[LDA] cubic Na₃LiH₄ in Pm-3m, No. 221: mean electron effective mass = 0.66 m_e